DFT results

a single Pd adatom on two layers of pseudomorphic Pd on W(110) by r2SCAN+rVV10 (remark: the added element's arrangement is assumed) => nearest-neighbor Pd distance at the saddle point of the minimum-barrier hop 2.51 Å, perpendicular height at the transition state for the most favourable hop, referenced to the clean surface's highest atom 1.90 Å, QTAIM (Bader) charge at the saddle point of the lowest-barrier hop 0.03 e, absolute value of the Hirshfeld-projected spin moment on the adatom, easiest-hop TS 0.13 Bohr magnetons
a single Ru adatom at a close-packed step of Pd(100) by DFT-PBEsol (remark: the adatom is metastable, as it's lower once it enters or rearranges the surface) => shortest distance to an Pd atom at the bottom of the step 2.49 Å, AIM atomic charge at the step's foot 0.34 e, absolute Hirshfeld spin moment at the foot of the step 2.30 Bohr magnetons